Calculated properties

Within r2SCAN+rVV10, BaLaInSe4 in No. 11 is found to have a DOS effective mass md* of the conduction band of 0.52 m0, a NC (300 K) of 9.5e+18 per cm³, an energy offset of the second conduction band from the first of 0.88 eV, a hole effective mass of 0.62 m0, a valence-band density-of-states effective mass of 1.2 m0 and an effective DOS Nv (T = 300 K) of 3.4e+19 per cm³.
CsNaAg2I4 in No. 23 was studied in r2SCAN+rVV10, where its DOS effective mass md* of the conduction band equals 0.63 m0, its NC (300 K) equals 1.3e+19 per cm³, its energy offset of the second conduction band from the first equals 1.16 eV, its hole effective mass equals 0.71 m0, its valence-band density-of-states effective mass equals 0.73 m0 and its effective DOS Nv (T = 300 K) equals 1.6e+19 per cm³.
RbBF4 in Cmcm was studied in r2SCAN, where its DOS effective mass md* of the conduction band equals 0.63 m0, its NC (300 K) equals 1.3e+19 per cm³, its energy offset of the second conduction band from the first equals 2.13 eV, its hole effective mass equals 34 m0, its valence-band density-of-states effective mass equals 40 m0 and its effective DOS Nv (T = 300 K) equals 6.2e+21 per cm³.
BaY2ZnO5 in No. 62 was studied in r2SCAN, where its DOS effective mass md* of the conduction band equals 1.3 m0, its NC (300 K) equals 3.6e+19 per cm³, its energy offset of the second conduction band from the first equals 0.00 eV, its hole effective mass equals 1.1 m0, its valence-band density-of-states effective mass equals 1.8 m0 and its effective DOS Nv (T = 300 K) equals 6e+19 per cm³.